Compound & Symmetry & Method & Calculated band gap [eV] \\
\hline
Bi$_{3}$NbO$_{7}$ & C222$_{1}$ & GW (G₀W₀@r²SCAN) & 3.2 \\